crystal & space group & method & remark & total magnetic moment per atom [μB per atom] \\
\hline
tetragonal ScWC$_{2}$ & I4$_{1}$/amd & GGA-PBEsol & - & 0.00 \\
orthorhombic ThHfV$_{2}$O$_{9}$ & Cmc2$_{1}$ & r2SCAN+U & - & 0.00 \\
Cs2Ag3GaTe4 & Ibam & r2SCAN+rVV10 & - & 0.00 \\
trigonal CaSc$_{4}$B$_{4}$ON$_{2}$ & P3m1 & r2SCAN meta-GGA & - & 0.00 \\
orthorhombic V$_{2}$Rh$_{2}$Ge$_{9}$ & Imm2 & HSE06 hybrid DFT & - & 0.00 \\
orthorhombic TbRe$_{4}$Ge$_{2}$ & Cmmm & r2SCAN meta-GGA & 4f moments left out & 0.00 \\
tetragonal FeTe & I$\bar{4}$m2 & r2SCAN meta-GGA & the magnetic order is undecided & 0.00 \\
orthorhombic ordered Mg$_{0.5}$Cd$_{2.5}$As$_{2}$ & Pbca & r2SCAN+rVV10 & - & 0.00 \\